At the ωB97M-V without VV10//ωB97X-D3(BJ) level, gaseous GeCl2(OiPr) (name: dichloro(isopropoxo)germanium) (remark: not checked against measurements) shows an α<sub>iso</sub> (static, electronic) of 15.5 Å^3.
At the HISS level, an As dangling bond (backed by one Al, one Ga and one In) with O in place of the As near the interface of Al2O3 on As-terminated In0.5Ga0.5As(001) (1.1 Å into the In0.5Ga0.5As from interface 1, the upper As-terminated (001) face of In0.5Ga0.5As against Al2O3) (remark: one site in one model; shallow levels aren't counted) shows a stable charge state across the In<sub>0.5</sub>Ga<sub>0.5</sub>As band gap of 0.00 e.
According to scalar-relativistic MP2, a neutral Mn atom interacting with a neutral Ni atom in vacuum (lowest electronic state found, relative to the separate atoms) (remark: not checked against measurements; less sure, as one determinant describes the pair poorly) has an interatomic potential at 0.5 Å of 1138.8 eV, an interatomic potential at 1.6 Å of 2.353 eV and an interatomic potential at 1.8 Å of 1.060 eV.
According to RPBE on r2SCAN+rVV10 geometries, one Cu atom on free-standing monolayer 1T-HfSe2 with two Se vacancies, one in each face and as close as they can be (remark: the same calculation in r2SCAN+rVV10 missed its lab check; the empty opening is metastable) has a binding strength at the deepest site, measured from the isolated atom (positive if bound) of 2.93 eV, an energy of the transition state for crossing the sheet, with the free atom as zero of -2.27 eV, an energy at the global minimum site vs. adatom on the pristine sheet of -0.94 eV and an energy of the penetration transition state referenced to the adatom on the pristine sheet of -0.28 eV.
According to LAK on r2SCAN geometries, ZnO (space group P63mc) with 2.08% Al occupancy of the Zn sites (8.8×10²⁰ Al atoms per cm³) (periodic array of neutral dopants, at the undoped r2SCAN lattice, no spin-orbit coupling) (remark: not checked against measurements) has a Fermi energy measured from the bottom of the conduction band for rigid filling of the undoped host bands with as many electrons of 1.024 eV and a N(E<sub>F</sub>) of the undoped host with rigid bands filled to the same electron concentration of 1.7e+21 per eV per cm³.
At the r2SCAN meta-GGA level, an isolated [100] wire in vacuum, 0.65 nm in diameter, of niobium (No. 229) (6 atoms per repeat) (remark: magnetic here, unlike the bulk, perhaps spuriously) shows an average relaxation-induced bond strain with respect to the ideal as-cut geometry of -4.6 % and a greatest width of the nanowire between atomic centres of 4.7 angstrom.
According to transition-state theory on optB88-vdW//r2SCAN+rVV10, the reaction OH* + PhCOOH → C7H5O2* + H2O (PhCOOH = benzoic acid) on a-Al<sub>2</sub>O<sub>3</sub> (7.2 OH/nm²) (1.11 nm² cell, gas at 10 Pa) (remark: not checked against measurements; one patch of a glass that a learned potential made; other bonds change too; the slab has a lower form; with estimated vibrations) has an Arrhenius activation energy of the gaseous product's desorption step, 250 °C of 0.39 eV and a log10 k<sub>des</sub> (k<sub>des</sub> in s⁻¹) for the gaseous product at 250 °C of 12.1.
According to r2SCAN+rVV10, (001)-oriented polar orthorhombic ZrO<sub>2</sub> (space group Pca2_1) between short-circuited (0001)-oriented zirconium electrodes (8 cation planes thick, hcp Zr strained to fit the film, abrupt single-domain model, polarization counted from cubic fluorite) (remark: not checked against measurements; the electrode is strained by up to 6.2%; an electrode reconstructed) has a P<sub>z</sub>(mid-film structure) − P<sub>z</sub>(cubic fluorite) at zero field of 53.7 μC/cm2, an electric displacement field at the center of the film of 54.2 μC/cm2 and an out-of-plane strain ε<sub>zz</sub> in the middle of the film (vs. bulk at the same in-plane lattice constants) of 0.2 %.